First-principles data

Formula & Case & Method & Remark & Reaction energy from the separated reactants to the separated products [eV] \\
\hline
amorphous SiO2 with 4.1 OH per nm² & reaction O-H* + Ru(EtCp)2 → O-Ru(EtCp)* + EtCpH (Ru(EtCp)2 = bis(ethylcyclopentadienyl)ruthenium) at a full inhibitor layer of butyltrihydroxysilane (bound by Si(nBu)(OH)3 + H* → SiC4H11O2* + H2O; 2.8 per nm²), less one molecule per cell,, 1.45 nm² cell & rev-vdW-DF2//r²SCAN+rVV10 & not checked against measurements; one patch of a glass that a learned potential made; the separated products may be too high; the slab has a lower form & 1.45 \\